Computed values

Calculations on an O vacancy near the interface of m-HfO2(001) on a-SiO2 (0.8 Å from interface 2, on the monoclinic HfO2 side) with TASK (remark: one site in one model; the same calculation in HSE06 missed its lab check) yield a defect level (+1/0) measured from the valence band edge of monoclinic HfO2 of 3.79 eV and a defect level (0/-1) measured from the valence band edge of monoclinic HfO2 of 5.03 eV.